formula & space group & system & theory & remark & result \\
\hline
cubic nickel monoaluminide & Pm-3m, No. 221 & O adatom on the (110) surface, unreconstructed, with the step along [1-11], on the vicinal (5 4 -1) surface with terraces 10.5 Å wide, one O per 9.9 Å of step, with O at the step, bonded to 1 Al of the step's edge, 1 Al of the terrace and 1 Ni of the step's edge & r2SCAN+rVV10 on rescaled PBEsol geometries & not checked against measurements & energy relative to the most stable terrace site -0.29 eV \\
rutile germanium(IV) oxide & P4$_2$/mnm, No. 136 & Ge vacancy ($\mathrm{V_{Ge}}$), net spin 1 μB at charge -3 and 0 μB at charge -4 & HSE06 & such values missed their lab check & Franck–Condon energy E$_{FC}$ in final charge state -3, from the ground-state geometry of initial charge state -4 0.97 eV; Huang–Rhys factor for lattice relaxation after the charge-state change -4 → -3, evaluated in charge state -3 20; effective harmonic phonon energy of the q = -3 potential energy curve in the -3/-4 configuration coordinate diagram 40 meV; Franck–Condon energy E$_{FC}$ in final charge state -4, from the ground-state geometry of initial charge state -3 1.54 eV; Huang–Rhys factor for lattice relaxation after the charge-state change -3 → -4, evaluated in charge state -4 30; effective harmonic phonon energy of the q = -4 potential energy curve in the -3/-4 configuration coordinate diagram 46 meV \\
bare Pt(111) surface & - & Cl atom (in ClF; bonded to F, and to Pt of the surface) of reacted ClF3 (split into ClF (on Pt) and 2 × F (on Pt)), coverage 0.94 per nm² & r2SCAN ΔSCF on r2SCAN+rVV10 geometries & not checked against measurements; other products may be lower & XPS chemical shift of Cl 2p3/2 vs. Cl bonded to 3 F in ClF$_3$(g) (adsorbate-free surface work function added) -7.54 eV; chlorine 2p3/2 chemical shift (initial-state part, relative to chlorine bonded to 3 F in ClF$_3$ vapour, after adding the work function of the surface without adsorbates) -2.91 eV; final-state (FS) term of the Cl 2p3/2 CLS (ref. Cl bound to 3 F in ClF$_3$ gas, adsorbate-free surface WF added) -4.63 eV \\
4H-SiC & P63mc & vanadium (V, which isn't a vacancy) on Si's site next to a vacancy of Si, on the hexagonal site of Si and the quasi-cubic site of Si, net spin 1 μB at charge -2 and 0 μB at charge -3 & HISS & the spin is unsure; a lower electronic state was found; may be a broken-symmetry spin state; such values missed their lab check & Franck–Condon energy E$_{FC}$ in final charge state -2, from the ground-state geometry of initial charge state -3 0.36 eV; Huang–Rhys factor for lattice relaxation after the charge-state change -3 → -2, evaluated in charge state -2 5.3; effective harmonic phonon energy of the q = -2 potential energy curve in the -2/-3 configuration coordinate diagram 60 meV; Franck–Condon energy E$_{FC}$ in final charge state -3, from the ground-state geometry of initial charge state -2 0.36 eV; Huang–Rhys factor for lattice relaxation after the charge-state change -2 → -3, evaluated in charge state -3 5.4; effective harmonic phonon energy of the q = -3 potential energy curve in the -2/-3 configuration coordinate diagram 59 meV \\
a-InGaZnO (In:Ga:Zn = 2:1:2) & - & O atom (bonded to 2 In and 2 Zn at 1.96 to 2.25 Å), defect-free, quenched sample 7 & LAK on r2SCAN geometries & such values missed their lab check; a learned potential made the glass & nuclear quadrupole coupling constant C_Q of ¹⁷O 1.25 MHz \\
cubic trinickel silicide & Pm-3m, No. 221 & Li on the Ni site ($\mathrm{Li_{Ni}}$) & optB86b-vdW on r2SCAN geometries & not checked against measurements & defect formation energy of dissolved Li, chemical potentials fixed by bulk Li and bulk Ni 0.28 eV \\
h-boron nitride & P6$_3$/mmc, No. 194 & C on the B site ($\mathrm{C_{B}}$), net spin 1 μB at charge 0 and 0 μB at charge -1 & DD-r2SCAN & such values missed their lab check & vertical defect-to-conduction-band transition energy, initial charge -1 1.64 eV; E$_{em}$ for hole capture at q = -1 (vertical, if radiative) 5.09 eV \\
rearranged form of bare β-Ga2O3(010), then modified (O replaced by 2 Cl: 0.7 per nm²) & - & recoil ejection of Cl from the surface, kick along the outward normal to the Cl atom, which has 2 Cl-Ga bonds to the surface and is outermost, 1.37 nm² cell at 0 K & HSE06 on r2SCAN geometries & not checked against measurements & energy to remove a neutral Cl atom to infinity without relaxation 4.65 eV \\